Computed values

PET-MAD-S 1.6 (machine-learned potential) predicts that AgGaHf4N2 (P-6m2) has a Hill shear modulus of 68.08 GPa, a VRH-averaged elastic modulus E of 176.8 GPa, a C11 of 263.2 GPa, a C12 of 80.64 GPa, a C13 of 99.20 GPa and a C33 of 233.7 GPa.
HSE06 gives La4S2TeSeH4 (C2/m) (+1.6% biaxial strain in the (001) plane) a computed minimum direct band gap of 2.904 eV.
r2SCANh predicts that CdHg3Te6Zn2 (P3m1) has a computed electronic band gap of 0.75 eV.
MACE-MPA-0 (machine-learned potential) predicts that BiHgSb (P3m1) (remark: doubtful: it relaxed to a cell whose proportions differ from the given one's by over 8%) has a mean atomic volume of 33.8 A^3/atom.